DFT results

Within HSE06, CsTaAs2O8 (C2/m) is found to have a V/N of 18.6 Å³ per atom.

SbNSe (P21/c) was studied in rev-vdW-DF2, where its V/N equals 31.1 Å³ per atom.

Within PBEsol, Zr3RhCu2Al3 (P-62m) is found to have a V/N of 16.5 Å³ per atom.

Mg2LaCd3 (Amm2) was studied in TM, where its V/N equals 23.8 Å³ per atom.

Be3SeS2 (C2/m) was studied in LDA, where its V/N equals 15.9 Å³ per atom.

Within PBEsol, MgZrRuRh (F-43m) is found to have a V/N of 15.8 Å³ per atom.

Within PET-OMat-S (machine-learned potential), Pd2Ge3 (Pnma) is found to have a V/N of 17.8 Å³ per atom.

Cd4Au4In3Sn (P-43m) was studied in PET-OMat-S (machine-learned potential), where its V/N equals 24.2 Å³ per atom.

ordered Cd0.8Mg0.2S0.6Se0.4 (Cm) was studied in r²SCAN, where its V/N equals 26.2 Å³ per atom.

Nb12TaMo3 (Amm2) was studied in SG4, where its V/N equals 17.0 Å³ per atom.

Sr2OSe (Cmcm) was studied in PBEsol, where its V/N equals 24.8 Å³ per atom.

Within r2SCAN+SOC, La2Ni2Ga (Cmmm) is found to have a V/N of 21.5 Å³ per atom.